Calculated properties

Sc4HfTaCo6 intermetallic [I4/mmm] | r2SCAN | density of states within about 0.4 eV of the Fermi level 0.387 states/eV per atom | spin polarisation near the Fermi level 53.07 % | shear modulus (Hill average) 76.24 GPa | Young's modulus (Hill average) 190.3 GPa | elastic constant C11 234.9 GPa | elastic constant C12 84.61 GPa
Sn3Bi2Se3Te3 [C2/m], +3% biaxial strain in the (010) plane | r2SCAN | density of states within about 0.4 eV of the Fermi level 0.293 states/eV per atom | energy relative to the unstrained cell 17.37 meV/atom | mean in-plane stress, positive in tension 2.757 GPa
Hf2Zr2NbS10 [P3m1], +1% biaxial strain in the (0001) plane | MGGAC | density of states within about 0.4 eV of the Fermi level 0.183 states/eV per atom
ordered W0.5Mo0.5VSe4 [Cm], -2.4% biaxial strain in the (100) plane | rev-vdW-DF2 | density of states within about 0.4 eV of the Fermi level 0.486 states/eV per atom | energy relative to the unstrained cell 14.87 meV/atom | mean in-plane stress, positive in tension -5.144 GPa
Y5HfN6 [C2/m], at 15 GPa | HSE12s | density of states within about 0.4 eV of the Fermi level 0.102 states/eV per atom
D024 TiPt3 [P63/mmc] | r2SCAN | density of states within about 0.4 eV of the Fermi level 0.500 states/eV per atom
Ru2Ir9Co intermetallic [P4/mmm], -2.4% biaxial strain in the (001) plane | MS1 | density of states within about 0.4 eV of the Fermi level 0.849 states/eV per atom | spin polarisation near the Fermi level 2.43 %
Ta2Nb2MoP5 [P-6m2], P-6m2 order with 7% unlike pairs | r2SCAN | density of states within about 0.4 eV of the Fermi level 0.288 states/eV per atom | energy relative to the P-6m2 order with 13% unlike pairs -3.002 meV/atom